We ran r2SCAN on monoclinic Ni₂F₅ in C2/m, monoclinic and found that its Weiss temperature θW is 74 K.
We ran r2SCAN on tetragonal Ni₉Mn₂Sc in P4/mmm, tetragonal and found that its formation energy is -0.2 eV per atom.
When AgZn2GaO4 in I-42m is calculated with r2SCAN shifted to the HSE06 gap, the refractive index at 589 nm (E ⊥ c) is 2.36 and the c-axis refractive index at 589 nm is 2.23.
When monoclinic MnGe₂Cl₆ in C2/m, monoclinic is calculated with r2SCAN+U+rVV10 shifted to the HSE06 gap, the refractive index (589 nm, 30° from c) is 2.10, the principal refractive index at 589 nm (27° from a) is 2.19 and the index of refraction along b at a wavelength of 589 nm is 2.24.
We ran r2SCAN on monoclinic Ni₇Zr₂ in C2/m, monoclinic and found that its Zr 4d partial density of states at the Fermi level per eV per Zr atom is 0.64 and its Ni 3d partial density of states at the Fermi level per eV per Ni atom is 0.71.
When trigonal BiBaAsO₆ in P312, trigonal is calculated with r2SCAN, the effective mass of holes in the a–b plane is 6.2 m_0 and the mh* along c is 5.7 m_0.
When triclinic C₃₀H₃₉N₃O₇ in P1, triclinic is calculated with HSE06, the calculated bandgap is 5.4 eV.
When hexagonal rubidium dibromoiodate in P6₃/mmc, hexagonal is calculated with r2SCAN+rVV10 shifted to the HSE06 gap, the refractive index n (λ → ∞) is 1.76, the ion-clamped dielectric constant is 3.10, the index of refraction n for 589 nm light is 1.85, the long-wavelength refractive-index anisotropy is 0.677, the Δn(589 nm) is 0.840 and the direct absorption onset at α = 1 μm⁻¹ is 3.29 eV.
When Ba2RhCuN in P4/mmm is calculated with r2SCAN+rVV10 (remark: metallic, and in good metals electrons carry most of the heat), the Pugh's ratio B/G is 2.15, the speed of longitudinal sound waves is 4.07 km s⁻¹, the S-wave velocity VS is 2.18 km s⁻¹, the mean acoustic wave velocity is 2.44 km s⁻¹, the characteristic Debye temperature Θ is 251 K and the κ_min is 0.56 W/m-K.
We ran r2SCAN+rVV10 on orthorhombic Ag₂Cs₄SbP in Amm2, orthorhombic and found that its formation energy is -0.5 eV per atom.
When Cs2TaF7 in C2/c is calculated with r2SCAN, the main component Vzz of the EFG tensor at Cs is 7.02 ×10²¹ V/m², the Cs quadrupolar asymmetry parameter ηQ is 0.64, the modulus of the cesium nuclear quadrupole coupling e²Qq/h is 0.582 MHz, the highest nuclear quadrupole resonance frequency of cesium is 0.119 MHz, the main component Vzz of the EFG tensor at Ta is -18.8 ×10²¹ V/m² and the Ta quadrupolar asymmetry parameter ηQ is 0.86.
When monoclinic Al₂Zn₃Ti₄ in C2/m, monoclinic is calculated with r2SCAN, the average Bader volume per Ti atom is 12.8 Å3, the average Bader volume per Zn atom is 18.6 Å3 and the average Bader volume per Al atom is 17.2 Å3.
When tetragonal Pt₄Fe₅ in I4/mmm, tetragonal is calculated with r2SCAN, the mean atomic volume is 14 Å3/atom.
We ran r2SCAN on rhombohedral SnPt₆Ba₂B in R3̄m, rhombohedral (remark: metallic, and in good metals electrons carry most of the heat) and found that its Pugh's ratio B/G is 3.55, its speed of longitudinal sound waves is 3.53 km s⁻¹, its S-wave velocity VS is 1.60 km s⁻¹, its mean acoustic wave velocity is 1.80 km s⁻¹, its characteristic Debye temperature Θ is 196 K and its κ_min is 0.50 W/m-K.
When monoclinic PdTlBr₃ in C2/c, monoclinic is calculated with r2SCAN+rVV10, the energy above hull (E_hull) is 27 meV/atom, the cohesive energy is 2.85 eV per atom, the calculated density is 6.10 g/cm³ and the E_form (SOC) is -0.563 eV per atom.
We ran r2SCAN+rVV10 on orthorhombic BiTlRbCs in Imm2, orthorhombic and found that its reflectance at 450 nm is 34 %, its reflectance at 550 nm is 30 %, its reflectance at 633 nm is 27 % and its reflectance at 650 nm is 27 %.
When CoNiRh4 in C2/m is calculated with r2SCAN, the density of states at the Fermi level is 1.28 per eV per atom.
We ran r2SCAN+rVV10 on monoclinic Sr₆AsP₂Cl₃ in C2/m, monoclinic and found that its hole effective mass along a is 2.9 m_0, its effective hole mass parallel to b is 2.9 m_0 and its out-of-plane hole effective mass (⊥ ab) is 4.9 m_0.
We ran r2SCAN+rVV10 on CsCrP2Se4S3 in C2 and found that its centroid of the occupied Se 4p PDOS (E_VBM = 0) is -2.16 eV, its S 3p orbital occupancy per atom is 4.5 and its centroid of the occupied S 3p PDOS (E_VBM = 0) is -2.95 eV.
When tetragonal AlAuNb in I4mm, tetragonal is calculated with r2SCAN, the interband ε2 at 3 eV is 15 and the interband ε2 at 5 eV is 12.
When orthorhombic BeFr₂Po₂ in Ibam, orthorhombic is calculated with r2SCAN+rVV10, the main component Vzz of the EFG tensor at Fr is -10.3 ×10²¹ V/m², the Fr quadrupolar asymmetry parameter ηQ is 0.78, the main component Vzz of the EFG tensor at Be is 0.05 ×10²¹ V/m², the Be quadrupolar asymmetry parameter ηQ is 0.83, the modulus of the beryllium nuclear quadrupole coupling e²Qq/h is 0.064 MHz and the highest nuclear quadrupole resonance frequency of beryllium is 0.035 MHz.
We ran r2SCAN on monoclinic VNaO₂F₂ in P2₁, monoclinic and found that its average Bader volume per Na atom is 8.2 Å3, its average Bader volume per V atom is 6.5 Å3, its average Bader volume per O atom is 15.7 Å3 and its average Bader volume per F atom is 14.8 Å3.
We ran r2SCAN on monoclinic HgRb₂Cl₄ in P2₁/m, monoclinic and found that its r2SCAN band gap before spin-orbit correction is 3.23 eV.
We ran r2SCAN on rhombohedral YbYAl₆B₈O₂₄ in R32, rhombohedral and found that its absolute energy difference between the majority- and minority-spin VBMs is 0.00 eV.